DFT results

RPBE//rev-vdW-DF2 predicts that H2O adsorbed on Mo(321) precovered with 3.0 (CH3)3CN per nm² (1.67 nm² cell) (remark: the same calculation in rev-vdW-DF2 missed its lab check on clean surfaces; the layer rearranges into a lower form than its reference; the search may have missed a lower arrangement of the layer; the clean surface's cell may differ in width) has a coverage-induced change in adsorption energy from the clean surface (positive if weaker) of 0.28 eV.
r2SCAN+rVV10//rev-vdW-DF2 predicts that adsorbed CH2CH2I on Ir(111) bearing 1.9 preadsorbed 1,1,1,5,5,5-hexafluoroacetylacetonate (hfac) groups per nm² (1.61 nm² cell, hfac: hexafluoroacetylacetonate) (remark: the same calculation in rev-vdW-DF2 missed its lab check on clean surfaces; the clean surface's cell may differ in width) has a coverage-induced change in adsorption energy from the clean surface (positive if weaker) of 0.03 eV.
optB88-vdW//rev-vdW-DF2 gives RhH(CO)4 adsorbed on Rh(111) precovered with 10.2 O per nm² (1.57 nm² cell) (remark: the same calculation in rev-vdW-DF2 missed its lab check on clean surfaces; it may split as it lands; a bond is so stretched that an adsorbate may be little more than its pieces; an adsorbed state may be short-lived; the clean surface was searched harder than the layer; the clean surface's cell may differ in width) a coverage-induced change in adsorption energy from the clean surface (positive if weaker) of 2.07 eV.